DFT results

[scalar-relativistic MP2] isolated neutral Kr–W diatomic system, b = 0 trajectory on the lowest electronic state found, as a function of relative translational energy (remark: not checked against measurements): distance of closest approach (at 300 eV) = 0.932 Å, distance of closest approach (at 1000 eV) = 0.686 Å
[r²SCAN] polar orthorhombic Hf0.5Zr0.5O2 whose cation sites are 12.5% Al and 6.25% Si, with 3.12% of the O sites vacant to compensate, at zero stress, single quasirandom Hf13Zr13Al4Si2O62 supercell without domain walls, tensor axes: 1 long axis, 3 along P (P = 0 in fluorite) (remark: not checked against measurements; the polar phase is strongly distorted; functionals disagree widely): piezoelectric constant e33 = -1.10 C/m²
[RPBE on rescaled rev-vdW-DF2 geometries] In substituting for one Ru atom 0.8 Å beneath the stepped Ru(10-15) surface (remark: the same calculation in rev-vdW-DF2 missed its lab check on pure metals): substitution energy (In taken from gaseous InH3 minus 3/2 H2, Ru returned to solid Ru) = -2.69 eV, segregation energy (from the like site 3.9 Å deep, negative if this site is favored) = -1.96 eV
[PBE0-D3(BJ) on r2SCAN+rVV10 geometries] GeO2 glass, reaction Ge-O + H2O → Ge-OH + H-O of one molecule with one Ge-O bond, local geometry of one site selected for a low transition state: Ge–O 1.75 Å, Ge–O–Ge 126°, 4 O nearest neighbours at the attacked Ge, 2 Ge at the leaving O (remark: a learned potential made the glass): computed gap of the cell at Γ (before the molecule comes) = 6.01 eV, computed gap of the cell at Γ (with the molecule beside it, before it reacts) = 5.72 eV, computed gap of the cell at Γ (at the transition state) = 5.97 eV, computed gap of the cell at Γ (in the product) = 5.81 eV
[LAK on r2SCAN geometries] amorphous In-Ga-Zn oxide (In:Ga:Zn = 5:1:6), H atom (neighbours Zn at 1.58 Å (which has 3 O), In at 2.24 Å (3 O); nearest O at 2.40 and 2.73 Å) at an O vacancy holding one H (charge -1; as H on metal; the missing O was bonded to 2 In and 2 Zn; nearest metals Zn at 1.8 Å, In at 2.0 Å, Zn at 2.3 Å, In at 2.7 Å and In at 3.7 Å) (remark: such values missed their lab check, which had only other elements; a learned potential made the glass; it may ionize in a larger cell; metals trap two of the electrons, and in HSE06 such forms are almost never as stable as charge +1): quadrupole coupling C_Q of ²H = 0.060 MHz, field-gradient asymmetry η = 0.31
[PBE0-D3(BJ)//ωB97X-D3(BJ)] gas-phase dissociative electron attachment e⁻ + SnH3Ph → SnH2Ph + H⁻ (remark: not checked against measurements): thermochemical threshold energy at 0 K = 2.47 eV
[r²SCAN] amorphous In-Ga oxide (In:Ga = 1:1), O atom (bonded to 3 In; 3.30 Å from the defect) at interstitial H (charge -1; as H on metal; nearest metals In at 1.7 Å, In at 2.0 Å, Ga at 3.2 Å, Ga at 3.5 Å and In at 3.5 Å) (remark: such values missed their lab check; a learned potential made the glass; usually not the lowest form at this charge; includes a lasting rearrangement of the glass): quadrupole coupling C_Q of ¹⁷O = 4.29 MHz, field-gradient asymmetry η = 0.24
[transition-state theory on ωB97M(2)//PBE0-D3(BJ)] gas-phase reaction GeF4 + H2O → GeF3(OH) + HF (remark: not checked against measurements; the barrier from the reactants' complex may be much higher): log10 of the rate per molecule in s⁻¹ under 100 Pa of the co-reactant (200 °C) = -3.1, log10 of the rate per molecule in s⁻¹ under 100 Pa of the co-reactant (300 °C) = -2.0, log10 of the rate per molecule in s⁻¹ under 100 Pa of the co-reactant (400 °C) = -1.2
[DD-PBE0 on r2SCAN+rVV10 geometries] perovskite LaScO3, (001) film at -2% biaxial strain, space group P21/m (remark: not checked against measurements): computed band gap = 6.05 eV
[ωB97X-D3(BJ)] gaseous Nb(O)H3⁻, doublet, anion of: trihydridooxoniobium: zero-point energy = 0.496 eV, lowest harmonic wavenumber = 190 cm-1, highest harmonic wavenumber = 1648 cm-1
[DFT-LDA] zinc- and silicon-codoped wurtzite AlN, with 16.7% and 16.7% of cation sites occupied, respectively, (0001) film, biaxial strain ε = +3%, one Al32Zn8Si8N48 quasirandom cell, no domain walls (remark: not checked against measurements): elastic constant C11 = 325 GPa, elastic constant C12 = 98 GPa, elastic constant C13 = 106 GPa, elastic constant C33 = 300 GPa, elastic constant C44 = 113 GPa
[PBEsol on HSE06 geometries] zinc-blende SiGe (space group F-43m), vacancy of Si, an ordered alloy, charge -3, spin 1/2, about C2v symmetry: net spin on all the Ge atoms = 0.54 electrons, net spin on all the Si atoms = 0.46 electrons